Simulation summary

We ran HSE06+D3 on Mn2FeCl6 (Pnnm) and found that its maximum atomic magnetic moment μ_max is 4.45 Bohr magnetons, its saturation magnetisation μ_0M_s is 0.00 T and its energy change from FM to the most stable non-FM ordering is -42 meV per magnetic atom.
When CsZn3ScTe5 (R3m, #160) is calculated with HSE06 hybrid DFT, the calculated direct band gap is 2.00 eV.
We ran r2SCAN+U on Ba2MnTaO6 (I4/mmm, #139) and found that its maximum atomic magnetic moment μ_max is 3.34 Bohr magnetons, its saturation magnetisation μ_0M_s is 0.00 T and its energy change from FM to the most stable non-FM ordering is -9 meV per magnetic atom.
We ran r2SCAN+rVV10 on SbOCl (P4/nmm, #129) and found that its calculated direct band gap is 2.94 eV.